{"formula": "Ir1 Sb1 Te1(001) surface", "sg": "#198", "case": "slab thickness = 6.4 Å", "xc": "HSE06", "surface energy per unit area [J m-2]": 1.05}
{"formula": "calcium tin oxide(110) surface", "sg": "#63", "case": "slab thickness = 6.0 Å", "xc": "r2SCAN", "surface energy per unit area [J m-2]": 1.43}